Calculated properties

[r2SCAN+rVV10] a-HfO2 with a surface OH coverage of 6.7 per nm², reaction FC6H4NH2 → FC6H4NH2* (which only swaps a proton with the surface), lateral cell area: 1.19 nm² (remark: one patch of a glass that a learned potential made; the saddle may be that of another motion): atoms-in-molecules (AIM) charge of the reacting Hf atom at the transition state = 2.73 e, atoms-in-molecules (AIM) charge of the reacting O atom at the transition state = -1.23 e, atoms-in-molecules (AIM) charge of the reacting N atom at the transition state = -1.28 e, atoms-in-molecules (AIM) charge of the reacting H atom at the transition state = 0.61 e
[harmonic transition-state theory on RPBE//rev-vdW-DF2] *IrCl2 + *H → *IrCl + *HCl on Ir(111) (remark: a bond is so stretched that an adsorbate may be little more than its pieces): log10 of the forward rate coefficient in s⁻¹ per surface site at 200 °C, for unit coverages of the reactants = 5.1, log10 of the forward rate coefficient in s⁻¹ per surface site at 300 °C, for unit coverages of the reactants = 6.5, log10 of the forward rate coefficient in s⁻¹ per surface site at 400 °C, for unit coverages of the reactants = 7.6
[G0W0 from r2SCAN + r2SCAN+rVV10 relaxation energies] wurtzite CdSe [P63mc], Ti on Cd's site (remark: spin-orbit coupling matters here, and is left out; less sure for a partly filled d or f shell; not converged with the cell's size; not checked against measurements): (2+/1+) defect level above the top of the valence band = 1.04 eV
[binary-encounter-Bethe (BEB) theory on Hartree-Fock orbitals with an ωB97M-V threshold] gaseous MgEt(OH), name: ethyl(hydroxo)magnesium (remark: not checked against measurements): electron-impact TICS at 10 eV = 0.184 Å², electron-impact TICS at 12 eV = 0.578 Å², electron-impact TICS at 15 eV = 1.75 Å², electron-impact TICS at 20 eV = 4.12 Å², electron-impact TICS at 30 eV = 7.35 Å², electron-impact TICS at 50 eV = 9.88 Å²
[PW6B95-D3(BJ)//ωB97X-D3(BJ)] reactant-side complex (gas-phase ligand exchange, MoCl4 + SiH3N(CH3)2 → Mo(N(CH3)2)Cl3 + SiH3Cl), on the triplet surface (remark: not checked against measurements): enthalpy relative to the separated reactants at 298 K = -83.0 kJ/mol
[r2SCAN] an extra Cu atom in amorphous GeSe, charge 0, mean over cells (remark: a learned potential made the glass; charge or spin leaves the guest in some cells): Cu Bader charge, transition-state configuration of migration = 0.39 e, total spin moment at the transition state (TS) of the hop = 1 Bohr magnetons, nearest-neighbor distance of Cu at the transition state of migration = 2.37 angstrom, transition-state strain energy of the glass matrix for migration = 0.74 eV
[r2SCAN ΔSCF on r2SCAN+rVV10 geometries] α-cristobalite SiO2(101) slab with single (Q3) silanols at a coverage of 4.9 nm⁻², surface O atom (bonded to Si, and to Si of the adsorbate; level with the adsorbate-free surface's top heavy atom) beside the adsorbed product of the step O-SiMe2(NMe2)* + HCOOH → O-SiMe2(O2CH)* + HNMe2 (earlier: SiMe2(NMe2)2 binds at O-H and loses NMe2 as HNMe2), areal coverage of 0.61 per square nanometer (remark: its lab check passed, but had no case like this; the product may have lower forms): O 1s binding energy (referenced to the vacuum level of the adsorbate-free surface, calibrated to one measured line) = 538.02 eV, binding energy offset of the oxygen 1s photoemission peak from the substrate's own peak = 0.04 eV, O 1s XPS shift due to initial-state effects, measured from the substrate's own peak = 0.03 eV, O 1s XPS shift due to final-state effects, measured from the substrate's own peak = 0.01 eV
[CCSD(T)//ωB97X-D3(BJ)] e + MnI2 → I + MnI+ + 2e (dissociative ionization, gas phase) (remark: not checked against measurements; includes a large, rough spin-orbit shift): thermochemical reaction threshold ΔE(0 K) = 10.81 eV
[DD-RSH-CAM] α-SnO [P4/nmm], Sr on Sn's site (remark: this method missed its lab check): sole stable charge state = 0.00 e
[r2SCAN on r2SCAN+rVV10 geometries] clean NiAl(110), C atom (in CO; bonded to O, and to Ni of the surface) of reacted W(CO)6 (split into C5O5W (on Al and Ni) and CO (on Ni)), areal coverage of 1.08 per square nanometer (remark: other products may be lower): C Bader charge (ground state) = 0.89 e, q_Bader(C) with the core hole (hole charge included) = 0.19 e, extra electrons in the adsorbate's Bader volumes with the core hole relative to the ground state (overestimate of charge transfer) = 1.12
[PBEsol + Landauer transport] interstitial C at the hcp Ru (12 -10 -2 3)/(-4 -6 10 13) asymmetric 53° boundary, site 37 of 123, sorted from most to least stable with an ML potential, 0.77 solute atoms nm⁻² (remark: the same calculation in r2SCAN missed its lab check on pure metals' clean boundaries): RA_doped − RA_clean = -0.015 fΩ m², area-specific resistance = 0.772 fΩ m², mean electron reflection probability, (12 -10 -2 3)-grain side = 51.3 %, mean electron reflection probability, (-4 -6 10 13)-grain side = 58.6 %, Landauer conductance per unit cross-sectional area = 0.7112 ×10¹⁵ S/m²
[r2SCAN] cobalt disilicide [Fm-3m], unsupported 3.07-nm-thick nanosheet with (111) faces, made, 30 atomic planes, both surfaces ending in Si 0.77 Å above the adjacent Co plane as cut, ordered H overlayer adsorbed on the upper surface at a coverage of 8.2 atoms nm⁻²: DOS at E_F per conductor atom = 0.346 states/(eV atom)
[ωB97M-V//ωB97X-D3(BJ)] the gas-phase dissociative electron attachment e⁻ + MgH(OH) → Mg(OH) + H⁻ (remark: not checked against measurements): thermochemical reaction threshold ΔE(0 K) = 2.32 eV
[r2SCAN] alpha-silicon nitride, gold at the silicon position, substitutional on Wyckoff letter c (multiplicity 6), nitrogen coordination number 4, mean neighbour distance 1.74 Å: shortest Au–N separation, defect charge +2 = 1.91 angstrom, off-centre displacement of the Au atom at charge +2 = 0.32 angstrom, shortest Au–N separation, defect charge 0 = 2.00 angstrom, off-centre displacement of the Au atom at charge 0 = 0.34 angstrom, shortest Au–N separation, defect charge -2 = 2.02 angstrom, off-centre displacement of the Au atom at charge -2 = 0.44 angstrom
[rev-vdW-DF2 on r2SCAN+rVV10 geometries] Ga single atom on pristine 2D hexagonal bilayer SiO2, free-standing (remark: the same calculation in r2SCAN+rVV10 missed its lab check): E_sheet + E_free atom − E_sheet+atom at the most stable site = 0.20 eV, energy at the top of the pass-through barrier, relative to the atom far from the sheet = 0.71 eV
[r2SCAN on HSE06 geometries] bixbyite yttrium oxide, missing yttrium atom, charge -2, spin 1/2, on the Y site with 6 O at a mean 2.28 Å, about C1 symmetry, nucleus: O with 3 Y at 2.15 to 2.20 Å, 3.2 Å from the atom with the most spin (remark: this charge is never the stable one; in a test radical the isotropic part was over 25% off the all-electron value): ¹⁷O isotropic hyperfine coupling constant = -5.92 MHz, ¹⁷O dipolar hyperfine coupling T (A∥ = a_iso + 2T) = -6.75 MHz